First-principles data

Mo(N(CH₃)₂)4(g) + 2 SiH₃CH₃(g) → MoSi₂(s) + 4 CH₃NCH₂↑ + 4 H₂↑ + 2 CH₄↑ | r2SCAN+rVV10//rev-vdW-DF2 (remark: this method missed its lab check, putting depositions too far uphill) | electronic contribution to the reaction energy 1.37 eV | reaction free energy at 200 °C with each gas at 1 bar -3.61 eV | reaction free energy at 300 °C with each gas at 1 bar -4.52 eV | reaction free energy at 400 °C with each gas at 1 bar -5.42 eV
reaction Ni(CH2CHCH2)Cp(g) + 2 SiH3CH3(g) → NiSi2(s) + CpH(g) + 3/2 C2H2(g) + 7/2 H2(g) + 2 CH3(g) | RPBE//rev-vdW-DF2 (remark: this method missed its lab check, putting depositions too far uphill) | electronic contribution to the reaction energy 5.81 eV | reaction free energy at 200 °C with each gas at 1 bar 2.14 eV | reaction free energy at 300 °C with each gas at 1 bar 1.48 eV | reaction free energy at 400 °C with each gas at 1 bar 0.82 eV
reaction WH2Cp2(g) + 4 CH3OH(g) → W(s) + 5 C2H4(g) + 4 HCHO(g) | optB88-vdW//rev-vdW-DF2 (remark: this method missed its lab check, putting depositions too far uphill) | electronic contribution to the reaction energy 3.88 eV | reaction free energy at 200 °C with each gas at 1 bar 0.24 eV | reaction free energy at 300 °C with each gas at 1 bar -0.43 eV | reaction free energy at 400 °C with each gas at 1 bar -1.08 eV
reaction Rh(cod)Cp(g) + 5/4 CH3OH(g) → Rh(s) + 13/8 cod(g) + 5/4 HCHO(g), cod: 1,5-cyclooctadiene | RPBE//rev-vdW-DF2 (remark: this method missed its lab check, putting depositions too far uphill) | electronic contribution to the reaction energy 0.62 eV | reaction free energy at 200 °C with each gas at 1 bar 0.03 eV | reaction free energy at 300 °C with each gas at 1 bar -0.09 eV | reaction free energy at 400 °C with each gas at 1 bar -0.20 eV
reaction Ni(iPr-amd)2(g) + 1/2 [AlCl3]2(g) + 1/2 H2(g) → NiAl(s) + 2 CH3CH(CH3)NC(CH3)NC(CH3)CH3(g) + 3 HCl(g), iPr-amd: N,N'-diisopropylacetamidinate | optB88-vdW//rev-vdW-DF2 (remark: this method missed its lab check, putting depositions too far uphill) | electronic contribution to the reaction energy 3.50 eV | reaction free energy at 200 °C with each gas at 1 bar 0.75 eV | reaction free energy at 300 °C with each gas at 1 bar 0.25 eV | reaction free energy at 400 °C with each gas at 1 bar -0.25 eV
reaction Co(iPr-amd)2(g) + 3 SiH2I2(g) → CoSi2(s) + 2 HiPr-amd(g) + SiI2(g) + 4 HI(g), HiPr-amd: N,N'-diisopropylacetamidine, iPr-amd: N,N'-diisopropylacetamidinate | rev-vdW-DF2 (remark: this method missed its lab check, putting depositions too far uphill) | electronic contribution to the reaction energy 0.25 eV | reaction free energy at 200 °C with each gas at 1 bar -1.82 eV | reaction free energy at 300 °C with each gas at 1 bar -2.24 eV | reaction free energy at 400 °C with each gas at 1 bar -2.66 eV
reaction Zr(CH3)2Cp2(g) + 3 SiH2I2(g) → ZrSi2(s) + CpH(g) + SiI4(g) + 7/2 C2H4(g) + 2 HI(g) | RPBE//rev-vdW-DF2 (remark: this method missed its lab check, putting depositions too far uphill) | electronic contribution to the reaction energy 1.85 eV | reaction free energy at 200 °C with each gas at 1 bar -0.31 eV | reaction free energy at 300 °C with each gas at 1 bar -0.77 eV | reaction free energy at 400 °C with each gas at 1 bar -1.22 eV
the reaction Cu(hfac)(cod)(g) + Al(CH3)3(g) + 10 H2(g) → CuAl(s) + cod(g) + CH3CCH(g) + C2H4(g) + 3 CH4(g) + 2 H2O(g) + 6 HF(g), cod: 1,5-cyclooctadiene, hfac: hexafluoroacetylacetonate | r2SCAN+rVV10//rev-vdW-DF2 (remark: this method missed its lab check, putting depositions too far uphill) | electronic contribution to the reaction energy -5.25 eV | reaction free energy at 200 °C with each gas at 1 bar -6.15 eV | reaction free energy at 300 °C with each gas at 1 bar -6.61 eV | reaction free energy at 400 °C with each gas at 1 bar -7.04 eV
reaction Pt(MeCp)(CH3)3(g) + 3/8 CH3OH(g) → Pt(s) + cyclo[C(CH2)CHCHCHCH](g) + 3/2 C2H2(g) + 3/8 CO(g) + 17/4 H2(g) | r2SCAN+rVV10//rev-vdW-DF2 (remark: this method missed its lab check, putting depositions too far uphill) | electronic contribution to the reaction energy 6.08 eV | reaction free energy at 200 °C with each gas at 1 bar 1.57 eV | reaction free energy at 300 °C with each gas at 1 bar 0.84 eV | reaction free energy at 400 °C with each gas at 1 bar 0.10 eV
the reaction MoF6(g) + 6 SiH(CH3)3(g) → Mo(s) + 6 SiF(CH3)3(g) + 3 H2(g) | r2SCAN+rVV10//rev-vdW-DF2 (remark: this method missed its lab check, putting depositions too far uphill) | electronic contribution to the reaction energy -7.28 eV | reaction free energy at 200 °C with each gas at 1 bar -8.47 eV | reaction free energy at 300 °C with each gas at 1 bar -8.70 eV | reaction free energy at 400 °C with each gas at 1 bar -8.93 eV
reaction 9 Cu(P(CH3)3)(acac)(g) + 13 Al(C2H5)3(g) → Cu9Al4(s) + 9 Al(C2H5)2(acac)(g) + 9 P(CH3)3(g) + 21 C2H4(g) + 21/2 H2(g), acac: acetylacetonate | optB88-vdW//rev-vdW-DF2 (remark: this method missed its lab check, putting depositions too far uphill) | electronic contribution to the reaction energy -5.40 eV | reaction free energy at 200 °C with each gas at 1 bar -23.94 eV | reaction free energy at 300 °C with each gas at 1 bar -27.15 eV | reaction free energy at 400 °C with each gas at 1 bar -30.32 eV
reaction NiCp(NO)(g) → Ni(s) + 5/2 C2H2(g) + NO(g) | optB88-vdW//rev-vdW-DF2 (remark: this method missed its lab check, putting depositions too far uphill) | electronic contribution to the reaction energy 6.05 eV | reaction free energy at 200 °C with each gas at 1 bar 3.78 eV | reaction free energy at 300 °C with each gas at 1 bar 3.36 eV | reaction free energy at 400 °C with each gas at 1 bar 2.94 eV